Simulation summary

tetragonal Al<sub>5</sub>As<sub>2</sub>P<sub>3</sub> [I-4m2, tetragonal], with the lattice vectors of Ga<sub>5</sub>P<sub>3</sub>As<sub>2</sub> by DFT (PBE) → mean NN distance 2.413 Å, ⟨d<sub>NN</sub>⟩ (Al site, 4-fold coordination) 2.425 Å